Q: What does r²SCAN+rVV10 give for Al5As3Se3 (Pmm2)?
A: The computed minimum direct band gap is 1.58 eV.

Task: estimate the AMSET without the carriers' screening of phonons (r²SCAN's bands fitted to HSE06's, with spin-orbit coupling) result for Mg3HgO4 (Pmn2_1).
Answer: hole mobility at 900 K (AMSET) 1 cm²/Vs, peak thermoelectric power factor (PF) for holes calculated with AMSET at 900 K 3.9 μW/(cm K²), p-type Seebeck coefficient S (10¹⁹ cm⁻³, 900 K, AMSET) 609 uV/K, ZT_max (p-type, T = 900 K, κ_ph assumed) 0.33, hole mobility μ_h at 900 K along the second-highest-mobility axis (AMSET) 0.0 cm²/Vs and 1/τ_POP (holes, pure crystal, 900 K) 923.1 per ps

Task: estimate the PBEsol, with HSE06's band energies result for LiSrP (P63/mmc).
Answer: weighted electron mobility μ(m*_DOS/m_e)^(3/2) 76 cm²/Vs, μ_e ∥ c in a uniaxial crystal 28 cm²/Vs and CB valley factor 4.7

Task: estimate the r2SCAN result for PaSc3Ru3 (R-3).
Answer: magnetic moment per atom 0.00 μB per atom

Task: estimate the r²SCAN+D4 result for Ge2Po (Cmcm).
Answer: shear modulus μ 18 GPa and elastic modulus 48 GPa

Q: What does r2SCAN give for Cu2HfGa (Fm-3m)?
A: The mean atomic volume is 14.5 Å³/atom.

Q: What does r2SCAN give for Ruddlesden-Popper Ba2ZrO4 (I4/mmm)?
A: The r2SCAN-calculated ε_inf is 4.16.

Q: What does r2SCAN give for YGe3(170) (Cmcm)?
A: The surface energy per unit area is 0.92 J m-2.

Q: What does r²SCAN+rVV10 give for alpha-Bi2O3?
A: The density is 9.52 g/cm^3, the decomposition energy (negative if stable) is -50 meV atom⁻¹ and the crystal binding energy relative to isolated atoms is 4.07 eV atom⁻¹.
Experimentally, Bi2O3 (P21/c) has a density of 9.371 g/cm³ (α (bismite), 298 K, X-ray density) and a cohesive energy of 1735.6 kJ/mol (298.15 K, enthalpy of atomisation at 298 K).

Q: What does HSE06 give for Gd7Ir2Se2 (Imm2)?
A: The computed E_gap is 0.00 eV.

Q: What does r²SCAN+D4 give for ZnAlF5·2H2O (Imma)?
A: The shear modulus μ is 39 GPa and the elastic modulus is 99 GPa.

Task: estimate the r2SCAN result for YAlS3 (Ama2).
Answer: magnetic moment per atom 0.00 μB per atom